crystal & system & theory & remark & grafting energy per additional molecule between grafting densities of 3.54 and 4.04 nm⁻² (negative = favourable) [eV] & grafting energy per additional molecule between grafting densities of 4.04 and 4.72 nm⁻² (negative = favourable) [eV] \\
\hline
bare W(110) & ordered monolayer of the amine C8H19N (R-NH2 → RNH2*, R = octyl) & rev-vdW-DF2 & not checked against measurements; a small difference, which magnifies errors & -1.1 & -1.5 \\